DFT results

Compound	Symmetry	Method	Lowest optical phonon at the zone centre (negative if imaginary) [cm⁻¹]
BaSnRu2O6	Imm2	SevenNet-0 (machine-learned potential)	87.99